First-principles data

According to rev-vdW-DF2 on r2SCAN+rVV10 geometries, the reaction Si-O + H2O → Si-OH + H-O of one molecule with one Si-O bond in amorphous-phase TiSi₂O₆ (one site chosen for a low-lying TS, bond length 1.61 Å, attacked Si neighbors: 4 O, leaving O neighbors: 1 Si + 2 Ti, angles to the bond: 111°, 138°) (remark: not checked against measurements; a learned potential made the glass; other bonds change too; the search is unsure in glasses with a metal; counted from a lower form of the glass) has an energy of the molecule beside the bond before it reacts (relative to the free gas and the empty glass) of -0.93 eV.
At the r2SCAN+rVV10 level, Zn impurity at the coincidence-matched Ru(0001)/bilayer-graphene heterointerface (solute coverage of one atom per 0.82 nm², surface unit cells matched 13:16, relative rotation 13.9°, -1% and -1% strain on graphene) (remark: not checked against measurements; an idealized interface, with no sites tried inside the graphene) shows a segregation energy from a substitutional site in bulk Ru (negative if bound) (most stable site) of -1.23 eV.
According to one-shot HSE06 on r2SCAN+rVV10 orbitals and geometries, a free-standing (010) slab of polar orthorhombic (Pca21) HfO₂ with 6 cation layers (polar axis c, 2×1 cell, bare, doped with 2 Gd for Hf and 1 O vacancy per 53 Å² cell, dopants in the second cation layer at the face with the higher vacuum level before doping) (remark: not checked against measurements) has a solution energy (taking up bixbyite Gd2O3 and giving off monoclinic HfO2) of -0.371 eV per Gd.
At the B3LYP-D4/C-PCM level, the first intermediate in the aqueous cleavage of the Si-Si bond of Si(SiH₃)(OH)₂-SiH₃ (a cluster model of silicon) by OH⁻ (4 further explicit waters, etchant at 1 mol/L, associative path; at this point: adduct) shows a Si-Si distance (bond to the leaving group) of 2.368 Å.
According to r2SCAN on HSE06 geometries, Be(C)-Hᵢ in cubic carbon (C) in #227 (charge 0, spin 1/2, about Cs symmetry, nucleus: C with 3 C at 1.50 to 1.51 Å, 1 H at 1.65 Å and 1 Be at 1.80 Å, with the most spin) (remark: probably depends on the cell's size; in a test radical the isotropic part was over 25% off the all-electron value) has an isotropic ¹³C hyperfine coupling a of 53.3 MHz and an axial ¹³C hyperfine coupling b (A∥ = a + 2b) of 27.1 MHz.
According to r2SCAN+rVV10, a shorted capacitor of wurtzite Al0.67Sc0.33N (0001) between Pt(111) electrodes (8 cation planes thick, ordered alloy with zigzag chains of the rarer cation, fcc Pt strained to fit the film, single domain, with 1/3 O added for each outermost cation at its top interface, polarized toward the top interface, at the interface that the polarization points away from) (remark: not checked against measurements; an interface reacted) has an areal density of contacts from the film's N to the electrode's Pt of 10.9 per nm², a shortest length of contacts from the film's N to the electrode's Pt of 2.09 Å, a mean length of contacts from the film's N to the electrode's Pt of 2.13 Å, an areal density of contacts from the film's Sc to the electrode's Pt of 14.5 per nm², a shortest length of contacts from the film's Sc to the electrode's Pt of 2.66 Å and a mean length of contacts from the film's Sc to the electrode's Pt of 3.30 Å.
According to a collision-limit estimate on PBE0-D3(BJ) with Lindemann falloff, the gas-phase reaction Ru(Me-amd)2(CO)2 → Ru(Me-amd)2(CO) + CO (Me-amd: N,N'-dimethylacetamidinate) (remark: not checked against measurements) has a log10 of an upper bound on the rate constant in s⁻¹ (300 °C, in 100 Pa of N2) of 1.5.
At the PBEsol ΔSCF on HSE06 geometries level, an added O atom (bonded to 2 Si at 1.62 Å with an angle of 162°; 3.5 Å into the Si from the Si/SiO2 interface at the channel's upper face) at interstitial O (charge 0; 3.5 Å into the Si from the Si/SiO2 interface at the channel's upper face) in a stack of Si(001)/SiO₂/HfO₂ stack (remark: atoms' shifts narrowly missed their lab check; one small model of the interface; includes this model's interface dipole) shows a core-level O 1s binding-energy shift (relative to the mean line inside the amorphous SiO2 on the channel's upper face without the defect) of -1.40 eV, an initial-state part of the O 1s shift (relative to the mean line inside the amorphous SiO2 on the channel's upper face without the defect) of -0.18 eV and a final-state (screening) part of the O 1s shift (relative to the mean line inside the amorphous SiO2 on the channel's upper face without the defect) of -1.22 eV.